Crystal & Space group & Case & Functional & Remark & Result \\
\hline
H-covered GaN(0001), with one Sc atom in the nearest like top site that isn't bonded to the site & - & reaction H* + H* → H2(g) (recombinative desorption) at two neighbouring top atoms (Ga-H and Ga-H), 75% H coverage of the top-layer atoms, lateral cell area 1.05 nm² & r²SCAN+rVV10 & not checked against measurements; the initial surface has a lower form & reaction energy ΔE$_{r}$ to the isolated products 1.32 eV; reaction energy ΔE before by-product desorption, products adsorbed 2.12 eV \\
normal near-interfacial Si-Si bond (N added) in SiO$_{2}$-on-Si(001) model 2 & - & d$_{int}$ = 1.9 Å (in Si, from interface #1) & r²SCAN & one site in one model; the defect moves or rebonds away from this site; the same calculation in HSE06 missed its lab check & Fermi energy relative to the Si VBM at which charge states +1 and 0 are equally stable 0.58 eV \\
rhombohedral LaAlO3 & R-3c & Mg on Al's site next to interstitial H, charge -2, C1 symmetry, local vibrational mode: the 3rd highest of 3 & RPBE at r²SCAN's lattice & may depend on the cell's size and k-points & harmonic wavenumber ν̃ 1087 1/cm \\
hydrogenated amorphous SiC with 42 atomic percent hydrogen (simulated as Si$_{40}$C$_{44}$H$_{60}$) & - & reaction Si-C + H2S → Si-SH + H-C of one molecule with one Si-C bond, one scissile bond of 1.9 Å picked for a low-energy TS, attacked Si centre bearing 4 C, departing C bearing 4 Si at 84°, 104° and 136° to the scissile bond & r²SCAN on r²SCAN+rVV10 geometries & not checked against measurements; the glass is a bond-switching model & reactant complex energy with respect to the isolated molecule and the empty glass 0.42 eV \\